First-principles data

When scacchite (MnCl2) [R-3m] is calculated with mBJ (remark: not the ground state), the electron band mass is 1.62 m_e.

We ran r²SCAN on orthorhombic YBa2Cu3O7 (under uniaxial strain of +3% in the [100] direction, other dimensions fixed) and found that its uniaxial stress (+ tensile, − compressive) is 6.217 GPa.